Computed values

At the r2SCAN meta-GGA level, LaAg₂AlTe₄ (space group #121) shows a volume per atom of 29.9 A^3/atom.

According to optB86b-vdW, K₂Y₂S₃ (space group #166) has a volume per atom of 28.2 A^3/atom.

At the r2SCAN meta-GGA level, HfTe (space group #187) shows a volume per atom of 23.4 A^3/atom.

At the r2SCAN meta-GGA level, K₂BeSiS₄ (space group #5) shows a volume per atom of 24.4 A^3/atom.